Within r2SCAN+rVV10, NF₃ on hydroxylated bixbyite Y₂O₃(111) with 3.1 bridging OH per nm² (coverage 0.52 per nm², reacted: split into NO (with O from the surface, on O and Y) and 3 × F (on Y), 3 F-N bonds opened) (remark: not checked against measurements; other products may be lower) is found to have a reactive adsorption energy from the gas (negative if exothermic) of -6.78 eV. the reaction TiF₂(NH₃)⁺(g) → TiF(NH₃)⁺(g) + F(g) was studied in ωB97M-V//ωB97X-D3(BJ) (remark: not checked against measurements), where its dissociation energy at 0 K equals 5.90 eV. Within DFT (LDA), Sr-Sn co-doped wurtzite AlN with 12.5% Sr and 12.5% Sn on the cation sites (stress-free, one quasi-random Al36Sr6Sn6N48 cell) is found to have a longitudinal sound speed along c at open circuit of 8.41 km/s. Within r2SCAN + T-matrix and Boltzmann transport, a vacancy on O's site in rutile SnO2 (P42/mnm) (neutral, 1e20 defects/cm³, averaged over directions) (remark: this method missed its lab check; a lower structure may have been missed; this charge state may not be the stable one) is found to have a lattice thermal conductivity at 300 K (free paths limited by boundaries to 20 nm) of 9.91 W/(m K), a lattice thermal conductivity at 300 K (free paths limited by boundaries to 100 nm) of 16.0 W/(m K) and a lattice thermal conductivity at 300 K (free paths limited by boundaries to 1000 nm) of 22.1 W/(m K). Within rev-vdW-DF2//r2SCAN+rVV10, the etch step *PtF4 + *F → PtF5(g) (the Pt is an adatom, and takes F from the terrace) on Pt(111) with 3.7×10¹⁴ cm⁻² F adsorbed on the terrace (1.07 nm² cell) (remark: not checked against measurements; its electronic state is in doubt) is found to have a reaction energy (to the adsorbed product in its lowest form found) of 0.53 eV. substitutional N at the O site in low-density amorphous InGaZnO₄ (ρ = 4.75 g/cm³) (mean over sites) was studied in HSE06 (relaxed in HSE06) (remark: a learned potential made the glass; not checked against measurements, and a related check on crystals missed), where its effective correlation energy U equals 0.47 eV. Within harmonic transition-state theory on RPBE//rev-vdW-DF2, the surface reaction AlHI* → AlI* + H* on the Al-terminated γ-TiAl(110) surface (remark: no saddle, as the path falls straight to the products) is found to have a log10 of the forward rate constant in s⁻¹ (200 °C) of 11.1, a log10 of the forward rate constant in s⁻¹ (300 °C) of 11.4, a log10 of the forward rate constant in s⁻¹ (400 °C) of 11.6 and a log10 of the backward rate constant in s⁻¹ (300 °C, per site at unit coverages) of 7.4. Within ωB97M-V//ωB97X-D3(BJ), the gas-phase ligand exchange SiH2Cl2 + SiH2I2 → SiHCl2I + SiH3I (remark: not checked against measurements) is found to have a reaction enthalpy at 298 K of 0.6 kJ/mol, a Gibbs energy of reaction at 100 °C and 1 bar of -0.3 kJ/mol, a Gibbs energy of reaction at 200 °C and 1 bar of -0.6 kJ/mol, a Gibbs energy of reaction at 300 °C and 1 bar of -1.1 kJ/mol and a Gibbs energy of reaction at 400 °C and 1 bar of -1.5 kJ/mol. Tricarbonyl(trimethylenemethane)ruthenium adsorbed on a full inhibitor layer of ethanethiol (bound by EtSH → C2H5S* + ½ H2; 6.1 per nm²), less one molecule per cell, on bare Cu(111) slab (1.48 nm² cell) was studied in rev-vdW-DF2//r2SCAN+rVV10 (remark: not checked against measurements), where its molecular adsorption energy (negative if bound) equals -0.44 eV. Within rev-vdW-DF2 on r2SCAN+rVV10 geometries, the reaction Si-N + H2 → Si-H + H-N of one molecule with one Si-N bond in amorphous SiOCN containing 11 atomic percent hydrogen (modeled as Si₄₀O₄₀N₁₈C₁₀H₁₄) (at one 1.73 Å bond picked for a low transition state, with the attacked Si bonded to 2 O, 1 N and 1 C, and the leaving N to 3 Si at angles of 107° and 135° to the bond) (remark: the same calculation in r2SCAN+rVV10 missed its lab check on reaction energies; the glass is a bond-switching model; the attacked bond doesn't fully break) is found to have a reaction energy (from the free gas and the empty glass, negative if favourable) of 1.53 eV. the reaction CO2* → CO* + O* on Al/Ir-terminated IrAl(110) was studied in optB88-vdW//rev-vdW-DF2 (remark: not checked against measurements), where its reaction energy (each species adsorbed separately) equals -1.33 eV. Within hybrid DFT (HSE06), a Ruᵢ center in ordered In₀.₁₂₅Al₀.₈₇₅N (Cm) (an ordered alloy) (remark: a lower state may be missing; less sure for a partly filled d or f shell; the host's gap may be too narrow; this method missed its lab check) is found to have a transition level above valence band (+3/+2) of 0.47 eV, a transition level below conduction band (+3/+2) of 4.08 eV, a transition level above valence band (+2/+1) of 3.22 eV and a transition level below conduction band (+2/+1) of 1.33 eV. Within transition-state theory on r2SCAN+rVV10, the reaction [C6H6N]* + Ru(tmm)(CO)3 → [C6H6N]Ru(tmm)(CO)2* + CO (Ru(tmm)(CO)3 = tricarbonyl(trimethylenemethane)ruthenium) at a full inhibitor layer of aniline (bound by aniline → C6H6N* + ½ H2; 4.5 per nm²), less one molecule per cell, on pristine TiN(100) (1.78 nm² cell, gas at 10 Pa) (remark: not checked against measurements; an unconfirmed saddle; with estimated vibrations) is found to have a log10 of the net rate per site in s⁻¹, ignoring competing reactions (150 °C) of -24.8, a log10 of the net rate per site in s⁻¹, ignoring competing reactions (250 °C) of -20.5 and a log10 of the net rate per site in s⁻¹, ignoring competing reactions (350 °C) of -17.6. atomic H adsorbed on Al/Ni-terminated NiAl(110) precovered with 3.2 I per nm² (0.94 nm² cell) was studied in rev-vdW-DF2, where its net Bader charge on the adsorbate equals -0.41 e, its work function change on adsorption equals -0.04 eV and its highest harmonic wavenumber of the adsorbate equals 1096 cm-1. Within r2SCAN on r2SCAN+rVV10 geometries, a Cl atom (bonded to Si, and to Mo of the surface; one of 4 alike) of intact adsorbed Si2Cl6 on Mo(110) (clean surface) (coverage 0.89 per nm²) (remark: at best metastable, as a reacted form is lower) is found to have a Bader charge of Cl (ground state) of -0.78 e, a Bader charge of Cl (with the core hole, counting its charge) of -0.20 e, an adsorbate's gain of Bader electrons with the core hole (which overstates the charge transfer) of 0.72 and a range of the initial-state Cl 2p3/2 shifts over the like atoms (highest less lowest) of 0.16 eV. wurtzite-type Al₀.₆₇Sc₀.₃₃N substituted with zinc on 12.5% of the cation sites and compensating nitrogen vacancies on 4.17% of the nitrogen sites (stress-free, one quasi-random Al26Sc16Zn6N46 cell, lowest unconstrained path found for polarization reversal in 48 formula units) was studied in HSE06 on r2SCAN+rVV10 geometries (remark: not checked against measurements), where its switching barrier equals 36.8 meV per formula unit. Within HSE06 on r2SCAN geometries, an O atom (bonded to 1 Ga and 2 Zn; 3.11 Å from the defect) at interstitial H (charge -1; as a hydroxyl; nearest metals Zn at 2.5 Å, Zn at 2.6 Å, Zn at 2.7 Å, Zn at 3.0 Å and Zn at 3.0 Å) in amorphous GaZnO_x (Ga/Zn = 1/5) (remark: such values missed their lab check; a learned potential made the glass; it may ionize in a larger cell; metals trap two of the electrons, and in HSE06 such forms are almost never as stable as charge +1) is found to have a quadrupole coupling C_Q of ¹⁷O of 5.03 MHz. Within HSE06 ΔSCF, a Si atom (bonded to 1 H at 1.48 Å and 4 O at 1.69 to 1.81 Å; bonded to the added H; 2.6 Å into the amorphous SiO2 from the interface) at interstitial H (charge -1; 3.8 Å into the amorphous SiO2 from the interface) in a stack of SiO₂/Si(001) (model 2) (remark: atoms' shifts narrowly missed their lab check; one small model of the interface; the frozen core made Si's shifts 12% too large in test molecules; includes this model's interface dipole) is found to have a core-level Si 2p binding-energy shift (relative to the mean line inside the Si without the defect) of 2.27 eV. Within ωB97M-V//ωB97X-D3(BJ), the gas-phase DEA reaction FeCl₂(CO) + e⁻ → FeCl(CO) + Cl⁻ (remark: not checked against measurements) is found to have a thermochemical threshold energy at 0 K of 0.15 eV. N diffusing interstitially in Al₃Ti (I4/mmm) was studied in RPBE on rescaled r2SCAN geometries (remark: not checked against measurements), where its migration barrier for diffusion in three dimensions (without zero-point energy) equals 1.65 eV and its migration barrier for diffusion in three dimensions (with zero-point energy from r2SCAN) equals 1.63 eV. Within PBEsol ΔSCF on r2SCAN+rVV10 geometries, a surface Hf atom (bonded to 6 O, and to O of the adsorbate; 3.2 Å below the adsorbate-free surface's top heavy atom; one of 3 alike) beside intact adsorbed Hf(OMe)4 on a-HfO₂ with OH coverage of 6.7 nm⁻² (coverage 0.84 per nm²) (remark: its lab check passed, but had no case like this; one small patch, and a learned potential made the glass; its calibration, in a metal, may not carry over; less sure for a transition metal in a compound) is found to have a core-level Hf 4f7/2 binding energy (from the vacuum level of the adsorbate-free surface, calibrated to one measured line) of 20.38 eV. Tetrakis(dimethylamido)hafnium adsorbed on a full inhibitor layer of aniline (bound by aniline + OH* → C6H6N* + H2O; 2.3 per nm²), less one molecule per cell, on hydroxylated monoclinic ZrO₂(-111) with 4.5 bridging OH nm⁻² (1.33 nm² cell) was studied in r2SCAN+rVV10, where its shortest distance from the molecule's N to the surface's H equals 2.11 Å, its height of the precursor's Hf above the undisturbed layer's top heavy atom equals 0.5 Å and its net Bader charge of the adsorbed molecule equals 0.05 e. Within DFT (r2SCAN), an O atom (bonded to 1 In and 3 Zn; 3.01 Å from the defect) at an O vacancy holding two H (charge 0; as two H on metals; the missing O was bonded to 2 In, 1 Ga and 1 Zn; nearest metals In at 1.6 Å, Ga at 1.8 Å, Zn at 2.7 Å, In at 3.3 Å and Ga at 3.8 Å) in amorphous 1:3:2 indium-gallium-zinc oxide (remark: such values missed their lab check; a learned potential made the glass; the structure isn't a minimum in HSE06; includes a lasting rearrangement of the glass) is found to have a quadrupole coupling C_Q of ¹⁷O of -3.24 MHz and a field-gradient asymmetry η of 0.20. Within rev-vdW-DF2 on r2SCAN+rVV10 geometries, the reaction Si-OH + H2 → Si-H + H2O of one molecule with one Si-OH bond in amorphous Si₃₆O₇₅H₆ cell representing SiO₂ with one OH per six silicon atoms (at one 1.62 Å bond picked as typical, with the attacked Si bonded to 4 O, and the leaving O to 1 H and 1 Si at an angle of 116° to the bond) (remark: not checked against measurements; the glass is a bond-switching model) is found to have an energy of the molecule beside the bond before it reacts (relative to the free gas and the empty glass) of 0.12 eV. One HF molecule in H-free amorphous silicon oxycarbide with 9 at.% C (Si₄₂C₁₀O₆₄ model) (at one cell's bottleneck, in a ring of 7 Si and 7 O atoms, centred 2.3 Å from the nearest atom of the undisturbed glass, closest contact H to O 1.57 Å) was studied in PBE0-D3(BJ) on r2SCAN+rVV10 geometries (remark: not checked against measurements; the glass is a bond-switching model; for the intact gas, which may also react with the glass), where its barrier to permeation (highest point of the easiest path through the glass, relative to the free gas) equals 0.06 eV and its barrier to diffusion (highest point of the easiest path through the glass, relative to the lowest site) equals 0.49 eV. Within hybrid DFT (HSE06), a Cu_Be center in wurtzite BeO is found to have a distance from the Cu atom to its nearest neighbour, O (charge -3) of 1.95 Å and a displacement of the Cu atom from the lattice site (charge -3) of 0.14 Å. Within HSE06-D3(BJ)//r2SCAN+rVV10, butanethiol adsorbed on β-Si₃N₄(0001) with 6.0 OH/nm² and 6.0 NH/nm² (1.50 nm² cell) (remark: not checked against measurements; the slab has a lower form) is found to have a molecular adsorption energy (negative if bound) of -0.64 eV. the gas-phase dissociation Mo(iPrCp)2H2 → Mo(iPrCp)H2 + iPrCp was studied in PBE0-D3(BJ)//ωB97X-D3(BJ) (remark: not checked against measurements), where its bond dissociation energy at 0 K equals 4.90 eV. Within LAK on r2SCAN geometries, an O atom (bonded to 2 In and 1 Ga at 1.82 to 2.22 Å) in amorphous In-Ga-Zn oxide (In:Ga:Zn = 3:2:1) (defect-free, quenched sample 2) (remark: such values missed their lab check; a learned potential made the glass) is found to have a quadrupole coupling C_Q of ¹⁷O of 4.28 MHz. Within r2SCAN+rVV10, the reaction Si-H* + SiH3Cl → Si-SiH2Cl* + H2 on Si(110) covered by a monolayer of hydrogen (one atom bound to each uppermost Si) (1.25 nm² cell) (remark: this method missed its lab check on barriers) is found to have an activation barrier (from the adsorbed state) of 2.13 eV and a transition-state energy (relative to the separated reactants) of 1.92 eV. Within r2SCAN+rVV10//rev-vdW-DF2, atomic C overlayer on the Si-terminated (112) plane of MoSi₂ with tetragonal crystal structure (1.24 nm² cell) (remark: not checked against measurements; the surface itself rearranges; at best metastable in rev-vdW-DF2) is found to have a mean formation energy per adsorbate (8.1 per nm², against CH4(g) and H2(g)) of 2.58 eV. A W_Al center in 2H-AlN (charge +1, 2 unpaired electrons) was studied in hybrid DFT (HSE06), where its on-site force constant of W (softest direction) equals 16.9 eV/Å², its on-site force constant of W (intermediate direction) equals 35.8 eV/Å² and its on-site force constant of W (stiffest direction) equals 35.8 eV/Å².